Simulation summary

## Al–VO pair (threefold O site) in polar-phase HfO2 for Δμ(O) = −2 eV
hybrid DFT (HSE06) results
trap depth of the first electron: 1.74 eV
E_rel (first electron): 1.18 eV
optical detrapping energy of the first captured electron: 2.91 eV
effective correlation energy U: 0.237 eV
E_bind: 1.33 eV